compound, space group, case, theory, calculated E_gap [eV]
Zn5Cd3, Pmm2, under 12 GPa pressure, PBE, 0.00